DFT results

Within HSE06 hybrid DFT, AsTe2 (C2, No. 5) is found to have a calculated energy gap of 0.62 eV. NbSb2 (C2/m) was studied in r2SCAN meta-GGA, where its net spin moment equals 0.00 μB/atom. Within r2SCAN meta-GGA, Zn3N2 (R-3m) is found to have a net spin moment of 0.00 μB/atom. Within r2SCAN+D4, the (133) facet of S6Sc2Ta (P-31m, No. 162) is found to have a surface energy of 0.28 J m⁻². Hg35CdO35(O3) (P1) was studied in HSE06 hybrid DFT, where its calculated energy gap equals 2.46 eV. Rb2CoAs2O7 (P-421m) was studied in r2SCAN+U, where its atomic volume equals 17.5 A^3/atom. Co3Cu2Si (P2_1/m, No. 11) was studied in r2SCAN meta-GGA, where its formation enthalpy equals -0.10 eV atom⁻¹. Within r2SCAN+rVV10, As2CdLi2Sr (P-3m1, No. 164) is found to have a calculated energy gap of 0.76 eV. Within GGA-PBEsol, La5Si4 (P41212) is found to have a shear modulus of 27 GPa and a Young's modulus (Y) of 71 GPa. Within r2SCAN meta-GGA, GaAl3O6 (P21) is found to have a bulk modulus of 250 GPa. Within r2SCAN meta-GGA, BrDyO (P4/nmm, No. 129) is found to have a bulk modulus of 31 GPa. A dilute O dopant in Sc2C (discandium carbide) (Fd-3m, No. 227) was studied in r2SCAN meta-GGA, where its C-site substitutional solution enthalpy of O equals -6.88 eV, its heat of solution of oxygen on the carbon sublattice at the solubility limit equals -0.02 eV and its volume change per O atom substituting for C equals -7.0 Å³. Within HSE06 hybrid DFT, ordered Ga0.75Al0.25Te (P3m1, No. 156) is found to have a calculated minimum direct energy gap of 1.68 eV and a calculated E_gap with SO coupling of 0.99 eV. δ2-molybdenum mononitride was studied in r2SCAN meta-GGA, where its formation enthalpy equals -0.22 eV atom⁻¹. Experimentally, MoN (phase not stated) has a formation enthalpy of -17 kcal/mol. Within r2SCAN+rVV10, CsMo3S2Se6Ta (P-6m2, No. 187) is found to have a shear modulus of 19 GPa and a Young's modulus (Y) of 49 GPa. CGe4Ni16Si4 (Cm, No. 8) (treated as non-magnetic) was studied in r2SCAN meta-GGA, where its mass per unit volume equals 8.13 g/cm^3, its cohesive energy equals 4.90 eV atom⁻¹ and its DOS at the Fermi level equals 0.486 per eV per atom.